DFT results

PBEsol run on La4YBiO6 in C2/m finished: average distance from Y to its 6 nearest neighbors = 2.384 angstrom, average distance from Bi to its 6 nearest neighbors = 3.174 angstrom